Computed values

GGA-PBE predicts that InGaSb2 [P3m1] has a volume of 33 Å³/atom. MACE-MPA-0 (machine-learned potential) predicts that Mo3Fe3Al2C2 [P-4m2] (at 8 GPa) has a volume of 12 Å³/atom. HSE06@PBE gives a 2D slab of SSeSn2 an electron affinity of 3.2 eV. HSE06@PBE gives BiO6RbZr2 [P4/mmm, #123] a calculated smallest direct gap of 4.046 eV. PBE+U gives Rb2BaV4O12 [P4/mmm] a lattice constant a of 8.200 Å and a lattice constant c of 5.726 Å. MACE-MPA-0 (machine-learned potential) predicts that W5N6 [P63/mcm] has a volume of 10 Å³/atom. GGA-PBEsol gives orthorhombic lithium magnesium nitride a static dielectric constant of 11. GFN1-xTB (tight binding) predicts that CSi9 [I-4, #82] (remark: doubtful) has a mean electron effective mass of 0.42 m_e. GGA-PBE gives B2FeZr2 [P4/mbm, #127] ([001], [100] shear strain component = +3.6%) a mean distance to the nearest neighbour of 2.208 Å, a shortest distance from Zr to its first shell of neighbours of 2.464 Å and a longest distance from Zr to its first shell of neighbours of 2.545 Å. r²SCAN predicts that PbFCl-type ClFSr (-1.5% [100] uniaxial strain) has a calculated band gap of 6.4 eV. rSCAN predicts that Al3GaN6Sc2 [P3m1, #156] has a mean electron effective mass of 0.52 m_e. r²SCAN predicts that a sheet of MoNbTe4 has a work function of 5.1 eV. GFN1-xTB (tight binding) predicts that Ag2BrCl [R-3m, #166] ((0001) plane strained biaxially by +3%) has a volume of 23 Å³/atom. rSCAN predicts that C8Ta7Zr [P2/m, #10] has a density of states within about 0.4 eV of the Fermi level of 0.302 states/eV per atom. GGA-PBEsol predicts that AlGaN2 [P3m1, #156] (+2% [11-20] uniaxial strain) has a lattice constant a of 3.147 Å, a lattice constant c of 5.077 Å, a density of 4.696 g/cm³, a mean distance to the nearest neighbour of 1.911 Å, a shortest distance from Ga to its first shell of neighbours of 1.936 Å and a longest distance from Ga to its first shell of neighbours of 1.962 Å. GFN1-xTB (tight binding) gives WMoS4 [P-6m2] (+2% uniaxial strain along [11-20]) (remark: doubtful: it relaxed to a cell whose proportions differ from the given one's by over 8%) a volume of 18 Å³/atom. GGA-PBEsol predicts that Co [Fm-3m] (remark: doubtful) has a density of states within about 0.4 eV of the Fermi level of 2.179 states/eV per atom. PET-OMAD-S (machine-learned potential) predicts that Ba3Bi3La2 [P-4m2, #115] has a volume of 38 Å³/atom. HSE06@PBE predicts that Cd2MgS3 [P3m1, #156] ((0001) plane strained biaxially by +3.6%) has a calculated smallest direct gap of 2.330 eV. GFN1-xTB (tight binding) predicts that GeSi [R-3m, #166] (+1% [11-20] uniaxial strain) has a volume of 23 Å³/atom. PBE+U predicts that F7InNa2Ni [Imma, #74] has a formation energy of -2.8 eV/atom. GGA-PBE gives Ge4SSe2Te [Pm] a hole mass (harmonic mean over directions) of 0.487 m_e. PBE+U gives In3Ni2O14V3 [P31m, #157] a lattice constant a of 8.349 Å and a lattice constant c of 5.345 Å. HSE06@PBE gives N8Si3Sn3 [Pm, #6] ((010) plane strained biaxially by -1.2%) a calculated smallest direct gap of 3.010 eV.